Relaxed structures from a DFT study of the aqueous equilibrium [Bi(C3H4N2)(H2O)7]³⁺ + C3H4N2 ⇌ [Bi(C3H4N2)2(H2O)6]³⁺ + H2O; ligand, in any protonation state: pyrazole

They can include metastable forms and fragments. Learned potentials proposed many of the starting structures.

A dissolved species (1 Bi, 6 C, 20 H, 4 N and 6 O atoms, charge +3, singlet), relaxed in B3LYP-D4 in a continuum of water:
37
pbc="F F F"
Bi 0.885 -0.557 0.06
C -3.439 -0.929 1.319
C -2.957 -0.679 2.601
C -1.57 -0.532 2.445
N -1.24 -0.682 1.153
N -2.383 -0.923 0.488
H -4.444 -1.11 0.943
H -3.53 -0.614 3.522
H -0.808 -0.329 3.193
C -0.337 3.071 -2.339
C -1.195 3.342 -1.276
C -0.978 2.302 -0.359
N -0.051 1.461 -0.839
N 0.326 1.941 -2.037
H -0.154 3.594 -3.276
H -1.882 4.179 -1.179
H -1.438 2.119 0.61
O 0.503 -3.19 0.211
O 1.956 -0.353 -2.385
O 1.898 -1.658 2.205
O -0.779 -1.317 -1.745
O 1.067 1.142 1.882
O 3.116 0.941 0.054
H 1.677 -1.057 -2.993
H 0.947 -3.664 -0.512
H 3.254 1.405 -0.787
H -0.615 -2.241 -1.999
H 1.865 -2.615 2.039
H 1.911 1.576 1.651
H -0.432 -3.444 0.137
H -2.341 -1.088 -0.522
H 1.023 1.421 -2.58
H -0.766 -0.81 -2.575
H 2.837 -1.45 2.341
H 3.918 0.409 0.186
H 1.228 0.719 2.743
H 2.927 -0.381 -2.379

A dissolved species (1 Bi, 6 C, 18 H, 4 N and 5 O atoms, charge +3, singlet), relaxed in B3LYP-D4 in a continuum of water:
34
pbc="F F F"
Bi 0.578 -0.806 -0.809
C -3.46 -1.327 1.177
C -2.941 -0.515 2.183
C -1.643 -0.194 1.758
N -1.397 -0.773 0.574
N -2.506 -1.455 0.238
H -4.425 -1.816 1.064
H -3.436 -0.2 3.098
H -0.885 0.417 2.244
C 0.588 3.265 1.033
C 1.571 2.73 1.864
C 1.758 1.418 1.41
N 0.94 1.181 0.372
N 0.238 2.309 0.158
H 0.121 4.248 1.002
H 2.081 3.225 2.686
H 2.424 0.639 1.773
O -0.953 0.803 -1.911
O 3.171 -0.874 -0.461
O 1.19 -1.916 1.331
O 1.657 0.501 -2.809
O -1.192 -2.311 -2.099
H -2.515 -1.98 -0.643
H -0.45 2.336 -0.598
H -1.889 0.547 -1.977
H -0.65 0.979 -2.819
H 3.566 -1.537 -1.052
H 3.588 -0.034 -0.717
H 0.603 -2.649 1.583
H 2.088 -2.289 1.3
H 2.107 1.308 -2.508
H 2.354 -0.034 -3.224
H -0.895 -3.226 -2.234
H -1.389 -1.968 -2.986

A dissolved species (1 Bi, 6 C, 22 H, 4 N and 7 O atoms, charge +3, singlet), relaxed in B3LYP-D4 in a continuum of water:
40
pbc="F F F"
Bi -0.162 -0.387 0.167
C -1.948 0.147 -4.127
C -0.625 0.206 -4.555
C 0.138 0.062 -3.382
N -0.666 -0.071 -2.319
N -1.921 -0.016 -2.789
H -2.891 0.205 -4.667
H -0.265 0.333 -5.573
H 1.22 0.05 -3.259
C 1.459 2.422 3.476
C 2.526 1.533 3.566
C 2.24 0.53 2.621
N 1.081 0.795 2.006
N 0.624 1.941 2.534
H 1.236 3.346 4.006
H 3.389 1.602 4.223
H 2.809 -0.359 2.358
O -1.529 -0.666 2.389
O -2.723 -0.945 -0.276
O -0.521 -2.765 -0.887
O 2.11 -1.032 -0.692
O 1.041 1.751 -0.686
O -1.499 1.724 0.58
O 0.858 -2.335 1.593
H -2.695 -0.152 -2.134
H -0.255 2.331 2.187
H -0.968 -0.7 3.181
H -2.027 -1.5 2.397
H -3.32 -0.67 0.438
H -2.807 -1.912 -0.331
H -0.185 -2.834 -1.796
H 0.005 -3.397 -0.369
H 2.462 -0.375 -1.315
H 2.066 -1.865 -1.193
H 1.931 1.85 -0.311
H 1.157 1.828 -1.647
H -2.445 1.563 0.729
H -1.447 2.339 -0.17
H 1.822 -2.377 1.48
H 0.724 -2.198 2.545

A dissolved species (1 Bi, 6 C, 16 H, 4 N and 4 O atoms, charge +3, singlet), relaxed in B3LYP-D4 in a continuum of water:
31
pbc="F F F"
Bi -1.347 0.453 -0.149
C 0.58 -1.957 -1.523
C 1.564 -2.148 -2.501
C 1.833 -0.875 -3
N 1.041 -0.011 -2.343
N 0.278 -0.651 -1.438
H 0.08 -2.678 -0.88
H 2.021 -3.086 -2.805
H 2.522 -0.527 -3.767
C 1.784 0.334 1.188
C 2.474 0.649 2.365
C 1.498 1.108 3.247
N 0.321 1.059 2.603
N 0.474 0.588 1.351
H 2.162 -0.06 0.248
H 3.54 0.552 2.552
H 1.557 1.46 4.276
O -1.488 -1.685 0.902
O -2.43 1.125 2.141
O -0.109 2.341 -1.261
O -2.756 -0.967 -1.782
H 0.978 1.007 -2.423
H -0.621 1.295 2.932
H -2.292 -2.172 0.649
H -1.485 -1.65 1.876
H -3.012 0.439 2.508
H -2.98 1.923 2.068
H 0.413 2.891 -0.65
H -0.706 2.951 -1.727
H -2.315 -1.191 -2.619
H -3.58 -0.52 -2.039

A dissolved species (1 Bi, 6 C, 18 H, 4 N and 5 O atoms, charge +3, singlet), relaxed in B3LYP-D4 in a continuum of water:
34
pbc="F F F"
Bi 0.586 -0.798 -0.81
C -3.45 -1.316 1.186
C -2.932 -0.498 2.187
C -1.635 -0.176 1.759
N -1.389 -0.76 0.577
N -2.497 -1.445 0.246
H -4.415 -1.807 1.076
H -3.427 -0.179 3.101
H -0.878 0.439 2.241
C 0.577 3.265 1.044
C 1.557 2.731 1.878
C 1.758 1.424 1.415
N 0.95 1.19 0.368
N 0.241 2.313 0.158
H 0.102 4.244 1.017
H 2.057 3.223 2.708
H 2.426 0.647 1.777
O -0.945 0.812 -1.912
O 3.169 -0.827 -0.469
O 1.189 -1.933 1.326
O 1.658 0.493 -2.823
O -1.189 -2.305 -2.095
H -2.506 -1.975 -0.632
H -0.443 2.339 -0.602
H -1.882 0.558 -1.97
H -0.648 0.983 -2.823
H 3.55 -1.633 -0.856
H 3.584 -0.095 -0.956
H 0.576 -2.644 1.581
H 2.072 -2.339 1.3
H 2.125 1.294 -2.528
H 2.342 -0.051 -3.249
H -0.887 -3.218 -2.24
H -1.395 -1.957 -2.979

A dissolved species with 12 outer waters (1 Bi, 6 C, 44 H, 4 N and 18 O atoms, charge +3, singlet), relaxed in B3LYP-D4 in a continuum of water:
73
pbc="F F F"
Bi 0.171 -0.05 0.284
C -4.072 -0.119 2.033
C -3.528 0.426 3.192
C -2.172 0.642 2.886
N -1.915 0.255 1.631
N -3.074 -0.206 1.134
H -5.081 -0.44 1.784
H -4.04 0.642 4.126
H -1.385 1.049 3.514
C -0.594 4.04 -1.696
C -1.886 3.939 -1.185
C -1.89 2.74 -0.45
N -0.684 2.16 -0.51
N 0.083 2.958 -1.27
H -0.115 4.793 -2.318
H -2.708 4.637 -1.323
H -2.7 2.279 0.109
O -0.561 -2.387 0.874
O 1.239 -1.257 -1.756
O 2.082 -1.417 1.472
O -1.699 -0.549 -1.242
O 0.959 1.318 2.264
O 2.216 1.386 -0.655
H 1.035 -0.678 -2.544
H -1.207 -2.772 0.244
H 2.85 0.754 -1.064
H -1.763 -1.503 -1.494
H 2.151 -2.333 1.098
H 0.422 2.137 2.44
H -0.937 -2.465 1.789
H -3.09 -0.515 0.158
H 1.063 2.685 -1.409
H -1.784 0.007 -2.061
H 2.993 -1.039 1.422
H 2.714 1.792 0.09
H 0.889 0.719 3.046
H 2.216 -1.186 -1.639
O 3.477 2.129 1.671
H 3.75 2.99 2.02
H 2.602 1.915 2.078
O -1.895 1.004 -3.425
H -2.148 1.92 -3.232
H -2.503 0.693 -4.144
O 0.914 -0.903 3.864
H 1.481 -1.029 4.639
H 1.435 -1.23 3.087
O 4.581 -0.313 1.232
H 4.377 0.622 1.478
H 5.318 -0.597 1.792
O 3.899 -0.691 -1.382
H 4.609 -0.651 -2.04
H 4.326 -0.644 -0.494
O 0.772 -3.901 -1.875
H 0.964 -2.931 -1.968
H 1.123 -4.323 -2.674
O -3.539 0.123 -5.404
H -4.278 -0.412 -5.073
H -3.083 -0.455 -6.037
O 2.388 -3.91 0.41
H 2.108 -4.607 1.022
H 1.813 -4.019 -0.383
O -1.289 -2.523 3.479
H -0.552 -1.926 3.751
H -2.099 -2.026 3.675
O -1.821 -3.234 -1.428
H -0.979 -3.657 -1.726
H -2.549 -3.8 -1.722
O -0.415 3.603 2.623
H -0.981 3.751 1.847
H 0.182 4.367 2.639
O 0.731 0.371 -3.821
H -0.199 0.688 -3.718
H 1.282 1.164 -3.735

A dissolved species with 12 outer waters (1 Bi, 6 C, 42 H, 4 N and 17 O atoms, charge +3, singlet), relaxed in B3LYP-D4 in a continuum of water:
70
pbc="F F F"
Bi 0.64 0.148 0.051
C -3 0.404 2.891
C -2.091 1.017 3.751
C -0.895 1.085 3.016
N -1.072 0.549 1.802
N -2.349 0.137 1.745
H -4.051 0.148 3.011
H -2.271 1.369 4.763
H 0.075 1.485 3.305
C 0.51 4.535 1.187
C 1.789 4.334 1.7
C 2.098 2.999 1.389
N 1.076 2.438 0.731
N 0.123 3.377 0.621
H -0.141 5.407 1.18
H 2.41 5.055 2.224
H 2.993 2.42 1.605
O -1.226 1.453 -0.962
O 3.208 0.09 0.068
O 1.385 -0.888 2.162
O 1.372 0.681 -2.367
O -0.373 -2.079 -0.501
H -2.736 -0.231 0.859
H -0.748 3.139 0.139
H -2.048 0.889 -0.965
H -1.157 1.816 -1.88
H 3.534 -0.677 0.589
H 3.549 -0.052 -0.848
H 0.709 -1.378 2.7
H 2.177 -1.466 2.073
H 1.413 1.669 -2.482
H 2.29 0.347 -2.528
H -0.944 -2.465 0.218
H -0.937 -2.042 -1.314
O -0.484 -0.074 -4.198
H 0.28 0.115 -3.593
H -0.097 -0.338 -5.046
O -1.234 2.462 -3.51
H -2.075 2.829 -3.82
H -1.102 1.607 -3.984
O 3.772 -2.126 1.653
H 3.831 -2.997 1.229
H 4.47 -2.118 2.327
O 3.96 -2.942 -3.254
H 3.516 -3.118 -4.099
H 3.484 -3.49 -2.61
O -1.886 -3.102 1.473
H -1.851 -4.07 1.496
H -1.427 -2.806 2.298
O -5.836 0.526 -1.367
H -5.896 1.422 -1.736
H -6.31 -0.031 -2.005
O -3.258 -0.287 -0.87
H -4.176 -0.007 -1.099
H -2.951 -0.902 -1.575
O 1.266 3.351 -2.789
H 1.23 3.877 -1.975
H 0.331 3.263 -3.081
O -1.941 -1.823 -2.72
H -1.444 -1.247 -3.356
H -2.231 -2.6 -3.219
O 3.879 -0.317 -2.546
H 4.601 0.148 -2.994
H 3.931 -1.266 -2.83
O -0.497 -2.163 3.626
H -0.169 -2.853 4.258
H -0.996 -1.525 4.16
O 0.408 -4.079 5.34
H 1.371 -4.058 5.457
H 0.221 -4.977 5.023
